DFT results

- monoclinic Y2HfSnW2O12 (001) surface (P2, monoclinic): r2SCAN meta-GGA (remark: perhaps lowered by a distortion) E_surf 1.00 J/m²
- trigonal Mg2MnN2 (P-3m1, trigonal): r²SCAN+rVV10 E_form -0.70 eV atom⁻¹
- orthorhombic Cs2AgCrTe4 (Fddd, orthorhombic): r²SCAN+rVV10 E_form -0.60 eV atom⁻¹
- BiHf23O48 (Cm): r2SCAN meta-GGA net spin moment 0.00 μB per atom
- monoclinic CsMg5H11 (P2_1, monoclinic): r²SCAN+rVV10 net spin moment 0.00 μB per atom
- rhombohedral Ga2Al5IrO12 (R3, rhombohedral): HSE06 with spin-orbit coupling where it matters, at 300 K n-type DOS effective mass m_d* at the HSE06 level 0.39 m_e
- cubic ordered CaTe0.5Se0.5 (Fd-3m, cubic), neutral vacancy on the selenium sublattice (VSe): r²SCAN+rVV10 total magnetic moment change ΔM upon vacancy formation 0.00 Bohr magnetons
- hexagonal Rb2Si4O9 (P6_3/m, hexagonal): G0W0 with the Bethe-Salpeter equation (from r²SCAN) lowest direct exciton energy (G0W0+BSE) 7.85 eV, computed E_b of the optical-gap exciton 0.81 eV
- EuHf17(CN2)9N17F (P3m1): r2SCAN meta-GGA E_form -1.31 eV atom⁻¹
- Ru3Be (P63/mmc), (30-31) surface: r2SCAN meta-GGA E_surf 2.47 J/m²
- monoclinic Y2GaSn (10-1) surface (P2_1/m, monoclinic): GGA-PBEsol work function Φ 2.84 eV
- rhombohedral BaCN2 (R-3m, rhombohedral): r²SCAN+rVV10 crystallographic density D_x 4.59 g/cm³, formation energy with respect to competing phases 112 meV/atom, E_coh per atom 5.76 eV atom⁻¹; vs experimental value: BaCN2 (orthorhombic, Pn21a or Pnma): density = 3.11 g/cm³ (single crystal, X-ray density, X-ray diffraction)
- monoclinic BaBiCl5 (C2/c, monoclinic): HSEsol computed VBM–CBM gap 3.36 eV
- monoclinic BaPbBiSbO6 (P2_1, monoclinic): HSE06 hybrid DFT computed minimum vertical gap between the valence and conduction bands 3.56 eV, computed band gap with SOC 2.75 eV
- trigonal CsHf2P3 (0001) surface (P-3m1, trigonal), alternative termination: r²SCAN+rVV10 E_surf 1.11 J/m²
- rhombohedral Ni2IrPt (0001) surface (R-3m, rhombohedral): r2SCAN meta-GGA E_surf 1.91 J/m²
- trigonal Sb8Te (P-3m1, trigonal): r²SCAN+rVV10 crystallographic density D_x 6.79 g/cm³, formation energy with respect to competing phases 53 meV/atom, E_coh per atom 2.73 eV atom⁻¹, total density of states (TDOS) at E_F 0.44 per eV per atom
- monoclinic Li8Al8TiO18 (C2/m, monoclinic): HSE06 hybrid DFT computed VBM–CBM gap 5.11 eV
- monoclinic B8SbAs5P2 (Pm, monoclinic), hydrogen interstitial (H_i): the study of a defect (r²SCAN, against HSE06's band edges) energy of formation of the defect with the Fermi energy at the gap centre, in the growth limit that favours it 2.34 eV
- tetragonal LiBaLaRuSi (P4/nmm, tetragonal): a learned potential, on a structure that the potential relaxed and DFT didn't MLIP-relaxed volume (no DFT relaxation) 29.64 Å3/atom, E_f (MLIP energy and geometry, not DFT-relaxed) -0.400 eV atom⁻¹, ML-potential decomposition energy (negative if stable, structure relaxed by the potential and not by DFT) 73 meV/atom
- HfTi5C4N2 (P3m1): r2SCAN meta-GGA bulk modulus B 267 GPa
- monoclinic LiTi2Ta6Nb10C15S6 (C2/m, monoclinic): r2SCAN meta-GGA elongation of the Wulff shape 1.12, flatness of the Wulff polyhedron 6.35, Wulff area fraction of the main facet family 78 %, average surface energy γ_avg of the Wulff particle 0.61 J/m², formation energy at a particle size of 5 nm -0.776 eV atom⁻¹, Wulff shape sphericity Ψ 0.52
- ZnAlSbTe (R3m), (11-20) surface, slab: large: the study of adsorption in HSE06+D4 (starting from r²SCAN's structures) E_ads of CO (HSE06+D4) -0.67 eV
- rhombohedral Ta2InC (R-3m, rhombohedral): r2SCAN meta-GGA V/N 16.3 Å3/atom